Calculations on Li8SiGeO8 (Amm2) with DFT-HSE06 (remark: doubtful: it includes the strain energy of another functional's geometry) yield an energy of mixing from Li4GeO4 and Li4SiO4 in the Cmcm structure of 1.877 meV/atom.